Simulation summary

LaYPtGa [Amm2] by DFT-r2SCAN => zz component of the Pt electric-field-gradient tensor in its principal axis system -33.9 ×10²¹ V/m², electric field gradient asymmetry η at the platinum nucleus 0.79
TeO3 [R-3c], Ni on Te's site, in equilibrium with the phases into which the crystal would decompose by r2SCAN with HSE06 band edges => charge-state -2 formation energy (EF at the VB maximum) 8.87 eV, charge-state -3 formation energy (EF at the VB maximum) 12.36 eV
Gd3Sc5O12 [Ia-3d], at 300 K by DFT-r2SCAN => frequency below which phonons contribute 50% of κL in 100 nm grains 46 cm-1, frequency below which phonons contribute 90% of κL in 100 nm grains 271 cm-1
ordered Cd0.2Zn0.8Te [P3m1, trigonal], free carriers (electrons) by HSE06+SOC => maximum power factor divided by relaxation time at 300 K 1.6 ×10¹⁰ W/(m K² s), maximum power factor divided by relaxation time at 600 K 9.4 ×10¹⁰ W/(m K² s), maximum power factor divided by relaxation time at 900 K 29 ×10¹⁰ W/(m K² s)
FeMnScSi2 [I-4m2, tetragonal] by r2SCAN+SOC => orbital moment per Mn atom (M ∥ c) 0.019 Bohr magnetons, orbital moment per Fe atom (M ∥ c) 0.048 Bohr magnetons, Sc orbital magnetic moment (spin quantization axis along a) -0.009 Bohr magnetons, Mn orbital magnetic moment (spin quantization axis along a) 0.023 Bohr magnetons, Fe orbital magnetic moment (spin quantization axis along a) 0.045 Bohr magnetons
NbP(001)/Pt3Te4(0001) stack by r2SCAN+rVV10 (remark: the work of separation and contact potential missed their lab checks) => interfacial work of separation 0.81 J m⁻², CPD -0.16 eV
CaNi2O10P2 [Fddd, orthorhombic] by r2SCAN+U => mean atoms-in-molecules (AIM) charge on Ca 1.68 e, mean atoms-in-molecules (AIM) charge on Ni 1.45 e, mean atoms-in-molecules (AIM) charge on P 3.88 e, mean atoms-in-molecules (AIM) charge on O -1.23 e
Y2O3/Si by DFT-r2SCAN (remark: a learned potential made the glass; this method failed its lab check) => mass density of the insulator 4.978 g cm⁻³, ion-clamped dielectric constant of the insulator 3.784
NiPtRhV [I-4m2, tetragonal] by DFT-r2SCAN => mean spins by Hirshfeld partitioning (V) 0.57 μB
TiCrC [P-62m] by r2SCAN+SOC => Cr orbital magnetic moment (spin quantization axis along a) -0.006 Bohr magnetons
MnPd8Al2 [Immm] by r2SCAN+SOC => magnetocrystalline anisotropy K 0.14 MJ/m³, magnetic anisotropy energy (MAE) 0.15 meV per magnetic atom, magnetocrystalline anisotropy field μ₀H_A 1.1 T, magnetic hardness parameter κ 1.29, upper bound on (BH)_max 22 kJ/m³
Y4PtAg3 [Pmm2] by DFT-r2SCAN => zz component of the Pt electric-field-gradient tensor in its principal axis system -20.3 ×10²¹ V/m², electric field gradient asymmetry η at the platinum nucleus 0.07